| Compound | Space group | System | Functional | Remark | ΔE relative to the Cm ordered structure (39% unlike pairs) [meV/atom] |
|---|---|---|---|---|---|
| GaAl2N3 | Cm | Cm order with 44% unlike pairs | LAK | doubtful: it includes the strain energy of another functional's geometry | 1.097 |
| monoclinic cadmium mercury telluride CdHgTe2 | Cm | - | PBE+rVV10L | doubtful: it includes the strain energy of another functional's geometry | 0.125 |